## bare Cu(111), surface Cu atom (bonded to 9 Cu, and to Si and I of the adsorbate; level with the adsorbate-free surface's top heavy atom) beside reacted SiH2I2 (split into H2ISi (on Cu) and I (on Cu)), coverage 1.14 per nm²
r²SCAN+rVV10 results
remark: other products may be lower
shortest Cu-Cu bond distance: 2.49 angstrom
length of the longest copper–copper bond: 2.56 angstrom
length of the Cu-Si bond to the adsorbed species: 2.38 angstrom
length of the Cu-I bond to the adsorbed species: 2.75 angstrom